Calculated properties

RbMnSe₂ (100) (I4̄m2), 5.9 Å thin film | vdW-DF-cx (remark: doubtful) | D(E) averaged from about 0.2 eV below to about 0.2 eV above EF: 0.574 states/eV per atom
LuNbO₄ (001) (C2/m), 6.7 Å thin film | HSE06 | CBM depth below vacuum: 3.26 eV
Fe2Pd3Au (P4/mmm) | LDA | D(E) averaged from about 0.2 eV below to about 0.2 eV above EF: 0.742 states/eV per atom | spin polarization near the Fermi level: -59.14 % | largest local magnetic moment (spin contribution): 3.024 μB
TiVSi₄ (001) (C2/m), 21.2 Å thin film | HSE06 | D(E) averaged from about 0.2 eV below to about 0.2 eV above EF: 0.281 states/eV per atom
Hf₃Ta₂NbC₆ (P1̄) | r²SCAN+rVV10 | D(E) averaged from about 0.4 eV below to about 0.4 eV above EF: 0.260 states/eV per atom
SnSi₂As₄ (P4̄2m), Sn-site Al (Al_Sn), site fraction 1/4 | TM (remark: doubtful: it includes the strain energy of another functional's geometry) | substitution energy E_sub: -0.11 eV
CaNi₂O₅ (Pmmn) | PET-OMat-S (machine-learned potential) (remark: without LO-TO splitting) | highest-frequency Γ mode without LO–TO splitting: 800 cm-1
LaYAu4, (101) film, about 10 Å thick | PBEsol | unit-cell edge length a: 3.746 Å | unit-cell parameter b: 9.927 Å | average nearest-neighbor distance ⟨dNN⟩: 2.939 Å | thickness d from the bottommost to the topmost atom: 8.765 Å
Nb₅Se₄ (I4/m), Nb-site Gd (Gd_Nb) (12-fold site), site fraction 1/15 | PBEsol | D(E) averaged from about 0.4 eV below to about 0.4 eV above EF: 0.583 states/eV per atom | spin polarization near the Fermi level: -2.74 % | net spin magnetisation per cell: 6.981 μB | largest local magnetic moment (spin contribution): 6.939 μB
CsCl-type LaAg (110), 15.9 Å thin film | MS0 | calculated E_gap: 0.00 eV; vs experiment: bulk LaAg (Pm-3m): band gap 0 eV (a metal, no gap)
Ir₂CoAl₃ (P4/mmm), neutral vacant Co site (Va_Co), 24-site supercell | PBEsol+DMFT | largest long-lived d-shell local moment in the paramagnetic state: 0.263 μB | largest instantaneous d-electron local moment: 1.357 μB
Ta₃TiRh₄Cu₁₆ (P4̄3m) | PET-OMat-S (machine-learned potential) | aggregate shear-wave velocity VS: 2.550 km s⁻¹ | Debye temperature ΘD from the average sound velocity: 362.7 K
HfRuGa₅ (P4/mmm), neutral interstitial C atom (Cᵢ), vs. pure elements, 28 atoms/cell | LDA (remark: doubtful: it includes the strain energy of another functional's geometry) | defect formation energy: 1.35 eV
BeZnSn₂As₄ (100) (I4̄2m), 14.4 Å thin film | HSE06 | CBM depth below vacuum: 4.23 eV
Hf4TiCN4 (I4/m) | r2SCAN | D(E) averaged from about 0.4 eV below to about 0.4 eV above EF: 0.306 states/eV per atom
Zr₂TaSe₅Te (P1), neutral vacant Ta site (Va_Ta), 36-site supercell | r²SCAN+D3(BJ) | mean outward relaxation of the nearest neighbours around the defect: 0.095 Å | largest displacement magnitude among host-lattice atoms: 0.157 Å
CoAu₂Cu₃Sn₆ (P3m1) | r2SCAN | D(E) averaged from about 0.4 eV below to about 0.4 eV above EF: 0.416 states/eV per atom
Sr₅O₄ (001) (I4/m), 10.4 Å thin film | LDA (remark: doubtful: it includes the strain energy of another functional's geometry) | surface energy: 0.49 J/m^2
Be₃Nb (R3̄m), Nb-site W (W_Nb) (16-fold site), site fraction 1/12 | HISS (remark: doubtful: the average over energy may be far from the value at the Fermi level itself, and can even change the other way) | D(E) averaged from about 0.4 eV below to about 0.4 eV above EF: 0.205 states/eV per atom
Pt4PdAu (P4/mmm), neutral Pt-on-Au antisite, 24-atom cell | r2SCAN | mean outward relaxation of the nearest neighbours around the defect: -0.021 Å | largest displacement magnitude among host-lattice atoms: 0.043 Å
Si5CGe4 (P1), As substituting for Ge (site 4 of 4), 1 in 12 | GFN1-xTB (tight binding) (remark: doubtful: this method may have relaxed the cell to another structure than the given one) | D(E) averaged from about 0.4 eV below to about 0.4 eV above EF: 0.130 states/eV per atom
PtAu (Cmmm), (100) surface, 9.7 Å film | r²SCAN+SOC | surface energy: 1.91 J/m^2
PbBrI (P-62m) | PET-OMat-S+D3(BJ) (machine-learned potential) | volume: 31.7 Å³/atom
Co₂AuSe₄ (I4₁/amd), neutral vacant Co site (Va_Co), vs. pure elements, 28 atoms/cell | MS1 (remark: doubtful: it includes the strain energy of another functional's geometry) | defect formation energy: 2.92 eV
Hf₂MoPd (Fm3̄m), neutral antisite Hf on the Mo sublattice (Hf_Mo), vs. pure elements, 32 atoms/cell | r²SCAN+SOC (remark: doubtful: it includes the strain energy of another functional's geometry) | defect formation energy: 1.68 eV
Sn2PtS5Se (Cm), sheet, 2 layers | HSE06+D3(BJ) | calculated lowest direct bandgap: 2.227 eV
SrZrSbAsO₈ (Cm) | SevenNet-l3i5+D3(BJ) (machine-learned potential) | formation energy per atom: -2.11 eV atom⁻¹
TiAuZn2 (F-43m), (110) surface, 6.6 Å film | r²SCAN+SOC (remark: doubtful: it includes the strain energy of another functional's geometry) | surface energy: 1.40 J/m^2
Mg2Ti3AlS8 (R-3m) | vdW-DF-cx | D(E) averaged from about 0.4 eV below to about 0.4 eV above EF: 0.604 states/eV per atom | spin polarization near the Fermi level: 56.46 % | largest local magnetic moment (spin contribution): 0.752 μB
ZrTa₂Ir₉ (P4/mmm) | HSE06 | D(E) averaged from about 0.4 eV below to about 0.4 eV above EF: 0.292 states/eV per atom
Sr₂Zr₃O₈ (C2/m), O-site S (S_O) (site 1 of 3), site fraction 1/16 | MACE-MPA-0 (machine-learned potential) | substitution energy E_sub: 2.98 eV
In2Al5As7 (Cm), Si substituting for Al (site 2 of 5), 1 in 15 | r2SCAN | unit-cell edge length a: 13.57 Å | unit-cell parameter b: 4.108 Å | lattice parameter c: 12.26 Å | average of the 4 shortest interatomic distances from the doping site: 2.404 Å | change in cell volume per atom: -0.075 %